Calculated properties

SrVP (P4/nmm) by r2SCAN+rVV10 -> resistivity × MFP, worst axis 212 ×10⁻¹⁶ Ω m²
CaMgVF6 (P-31c) by r2SCAN+U -> average net Bader charge per Ca atom 1.71 e, average net Bader charge per Mg atom 1.79 e, average net Bader charge per V atom 1.61 e, average net Bader charge per F atom -0.85 e
B2ErOs (Pnma, #62) by r2SCAN -> C44 180 GPa, C55 158 GPa, C66 107 GPa
Tc2O7 (technetium heptoxide) (Pbca, #61) by r2SCAN+rVV10 -> electron occupation of the 4d subshell per technetium atom 4.2, mean energy of the filled technetium 4d states measured from the valence band edge -4.37 eV, electron occupation of the 2p subshell per oxygen atom 4.6, mean energy of the filled oxygen 2p states measured from the valence band edge -2.14 eV